Calculated properties

PET-OMAD-S (machine-learned potential) gives a neutral N monovacancy (site 2 of 2) in Sc₂GaN₃ (Immm) (30 atoms per supercell, pure elements as reference) a defect formation enthalpy ΔHf of 2.91 eV. PET-MAD-S 1.6 (machine-learned potential) predicts that a neutral Zr vacancy in ZrN (P63/mmc) (36-atom cell, N-rich) has a defect formation enthalpy ΔHf of 0.52 eV. PBEsol predicts that a neutral Fe monovacancy (site 1 of 2) in LuScFe₄O₈ (C2/m) (28 atoms per supercell, pure elements as reference) (remark: not the ground state; doubtful) has a defect formation enthalpy ΔHf of 0.83 eV. PBE predicts that a neutral P monovacancy in Al₄PAs₃ (Pmm2) (32 atoms per supercell, pure elements as reference) has a defect formation enthalpy ΔHf of 4.28 eV.